Computed values

At the r2SCAN+rVV10 level, polar orthorhombic (Pca21) Hf0.5Zr0.5O2 with Sc on 6.25% of the cation sites and compensating vacancies on 1.56% of the O sites ((001) film at -2% biaxial strain, one quasi-random Hf15Zr15Sc2O63 cell) shows a Z*(Sc), mean of 3.93 e, a Z*(Hf), mean of 5.22 e, a Z*(Zr), mean of 5.32 e and a Z*(O), mean of -2.63 e.
At the r2SCAN+rVV10 level, scandium-doped Hf0.5Zr0.5O2 in the polar Pca2_1 phase, Sc on 12.5% of cation sites with compensating V_O on 3.12% of O sites ((111) epitaxial film, -2% biaxial strain, alloy modeled by one Hf14Zr14Sc4O62 SQS) (remark: the polar phase is strongly distorted) shows a Z*(Sc), mean of 3.92 e, a Z*(Hf), mean of 5.19 e, a Z*(Zr), mean of 5.31 e and a Z*(O), mean of -2.62 e.